Task: estimate the LDA result for triclinic AgAlSnTe$_3$S [P1, no. 1] (remark: doubtful: it includes the strain energy of another functional's geometry).
Answer: AgAlSnTe$_4$–AgAlSnS$_4$ mixing energy (I$\bar{4}$ endmembers as reference) 13.25 meV/atom